Calculated properties

With DFT-r2SCAN, we obtain for an O atom (bonded to 2 In and 2 Zn; 2.60 Å from the defect) at interstitial H (charge -1; as H on metal; nearest metals Ga at 1.6 Å, Zn at 2.4 Å, Zn at 2.4 Å, Zn at 2.8 Å and In at 3.0 Å) in underdense amorphous InGaZnO₄ of density 5.24 g/cm³ (remark: not checked against measurements; a learned potential made the glass; usually not the lowest form at this charge; without the cell's charged background, about 0.2 eV higher per unit of positive charge; with the core hole its sign may differ) an initial-state O 1s binding-energy shift (relative to its element's mean in the defect-free film) of -0.20 eV and an initial-state O 1s binding-energy shift (relative to the same atom without the defect) of -0.15 eV.